DFT results

Task: estimate the GGA-PBEsol result for trigonal Mg3Zn2CdO6 [P31m, No. 157].
Answer: formation energy from the elements -1.99 eV/atom

Q: What does GGA-PBEsol give for the point defect Sb_Si (site 2 of 2) in 4H-SiC (1 out of 16)?
A: The lattice parameter a is 3.117 Å, the cell parameter along the c axis is 10.17 Å, the doped-site bond distance d_avg, averaged over the 4 nearest neighbours is 2.060 Å and the lattice volume change on a per-atom basis is 2.807 %.

Task: estimate the r²SCAN result for triclinic HfZrTi2N4 [P-1, No. 2].
Answer: lattice parameter a 3.124 Å, lattice parameter b 5.367 Å and cell parameter along the c axis 5.420 Å

Task: estimate the r²SCAN result for the (001) surface of C49 TiSi2 [Cmcm] (3.6 Å film).
Answer: density of states N(E) averaged over approximately E_F ± 0.2 eV 0.638 states/eV per atom

Task: estimate the PBE+D3 result for a sheet of Sn3ZnO4 [Amm2] (1 layer).
Answer: cleavage energy E_cl 0.36 J m⁻²

Q: What does GGA-PBEsol give for the (001) surface of B20 CoSi [P213] (6.6 Å film) (remark: doubtful: it includes the strain energy of another functional's geometry)?
A: The surface energy per unit area is 2.25 J m⁻².

Task: estimate the TPSS result for the point defect Bi_Sb in cubic Hf4CoIr3Sb4 [P-43m, No. 215] (1 out of 8) (remark: doubtful: it includes the strain energy of another functional's geometry).
Answer: substitution energy E_sub 1.03 eV

Task: estimate the GGA-PBEsol result for a (110)-oriented bcc W surface (8.9 Å slab).
Answer: nearest-neighbor distance averaged over all atoms 2.673 Å, geometric slab thickness excluding atomic radii 6.553 Å and closest atom–atom distance 2.673 Å

Q: What does GGA-PBE give for a (100)-oriented monoclinic NiCu5 surface [C2/m, No. 12] (11.4 Å slab)?
A: The density of states N(E) averaged over approximately E_F ± 0.2 eV is 0.445 states/eV per atom.

Task: estimate the GGA-PBE result for the point defect V_Ga⁰ (6-fold site) in α-Ga4GeO8 (26-atom simulation cell).
Answer: average outward relaxation of the first-neighbor shell around the defect 0.166 Å and greatest distance moved by any host atom 0.331 Å

Task: estimate the PBE+rVV10L result for tetragonal SrCaHfRuO6 [I-4, No. 82] (remark: doubtful: the cell and its end members may not have kept one structure).
Answer: E_mix (ref. Sr2HfRuO6 and Ca2HfRuO6, both I4/m) 4.856 meV atom⁻¹

Task: estimate the SevenNet-0 (machine-learned potential) result for the point defect V_Sb⁰ (site 1 of 2) in orthorhombic Al6PAs3Sb2 [Pmm2, No. 25] (24-atom supercell, referenced to the pure elements).
Answer: formation energy E_f 2.28 eV

Q: What does MACE-MPA-0 (machine-learned potential) give for rhombohedral Pb8Se3STe4 [R-3m, No. 166]?
A: The formation energy from the elements is -0.49 eV/atom.

Task: estimate the PET-OMat-S (machine-learned potential) result for the (11-20) surface of ScNbC2 [R-3m] (9.6 Å film).
Answer: surface energy per unit area 2.67 J m⁻²

Task: estimate the GGA-PBE result for the point defect Vac_Nb⁰ in tetragonal Nb2VCN2 [I4/mmm, No. 139] (30-atom simulation cell).
Answer: average outward relaxation of the first-neighbor shell around the defect 0.011 Å and greatest distance moved by any host atom 0.158 Å

Q: What does HSE give for monoclinic In4Ga2P3SbAs2 [Cm, No. 8]?
A: The computed band gap E_g is 0.64 eV.